GGA-PBEsol run on hydrogen atom occupying an interstitial hole at the Σ3 (111)[1-10] symmetric tilt CSL boundary in CsCl-structure RhAl, solute coverage of one atom per 0.61 nm² (remark: not checked against measurements) finished: most negative segregation energy from an interstitial site in bulk RhAl (negative if segregation is favoured) = -0.96 eV